First-principles data

compound, symmetry, theory, remark, net magnetic moment μ [Bohr magnetons per atom]
cubic BaSi2, No. 212, r2SCAN, -, 0.0
tetragonal NiPt4Zn3, No. 139, r2SCAN, the magnetic order is undecided, 0.0
monoclinic Ag2HgPbSe3Te, No. 8, r2SCAN+rVV10, -, 0.0
triclinic Cd7Hg8IrSe8Te8, No. 1, r2SCAN+rVV10, -, 0.0